First-principles data

Crystal, Space group, Theory, net spin moment [μ_B/atom]
RbFeF5, Immm, r2SCAN+U, 0.0